DFT results

Formula	Symmetry	Method	Result
Sc2Co2In intermetallic	Cmmm, no. 65	r2SCAN meta-GGA	quadrupole coupling size (Co) 33.2 MHz; highest NQR line (Co) 6.76 MHz; field gradient Vzz (In) -17.5 ×10²¹ V/m²; field gradient's asymmetry (In) 0.13; quadrupole coupling size (In) 326 MHz; highest NQR line (In) 54.3 MHz
Sr3CaIr8	R3m	HSE06 hybrid DFT	calculated band gap 0.00 eV